DFT results

Calculations on the (1 1 0) surface plane of Cd₂OS (Cmc2₁) (film 3.5 angstroms in thickness) with r2SCAN+SOC yield a calculated minimum vertical band gap of 2.187 eV.

Calculations on Cr₂Ta₂O₁₁ (R-3m) with LDA+U yield a calculated minimum vertical band gap of 1.881 eV.

Calculations on the (1 0 0) surface plane of SnPb₄Se₅ (C2/m) (film 12.4 angstroms in thickness) with HISS+SOC yield a calculated minimum vertical band gap of 1.044 eV.

Calculations on NaSe (P63/mmc) with PBEsol yield a calculated minimum vertical band gap of 0.448 eV.